First-principles data

- additional O atom in a-WN, averaged over structural models, excluding tunneling: r2SCAN + harmonic transition-state theory (remark: not checked against measurements; one hop may have a higher saddle; an unconverged hop may be higher; mostly host atoms move at a saddle, so the prefactor is poor; leaves out a cell with no converged saddle; for H in metallic glasses such barriers are mostly above the measured ones; a learned potential made the glass; may be off by several orders of magnitude) base-10 logarithm of the diffusivity in m²/s at 25 °C -51.3, base-10 logarithm of the diffusivity in m²/s at 100 °C -42.3, base-10 logarithm of the diffusivity in m²/s at 400 °C -26.5
- Ti48Al12O40 (amorphous), generated by melt quenching: PBEsol (remark: a learned potential made the glass) density 4.36 g/cm3